We ran r²SCAN on Sc4Pt3Ga (R-3m) (temperature: 1500, phases: crystal) and found that its mean atomic volume of the crystalline phase from first-principles MD at 1500 K is 19.22 Å^3/atom.